Simulation summary

[r2SCAN meta-GGA] Sb_Si substitutional defect at the coincidence interface formed by the Si-terminated (111) surfaces of CoSi2 and zinc-blende SiC, lowest-energy site, one solute atom per 1.10 nm², 9:13 surface unit cell match, twist angle 13.9°, SiC strain 1.5% and 1.5% (remark: an idealized interface, with no sites tried inside the SiC): shortest Sb-Co distance from the solute = 2.40 Å, shortest Sb-Si distance from the solute = 2.46 Å, shortest Sb-C distance from the solute = 3.25 Å, Bader charge of the Sb solute = -0.06 e, Hirshfeld magnetic moment of the Sb solute = 0.00 μB, Voronoi volume of the Sb solute = 16.7 Å³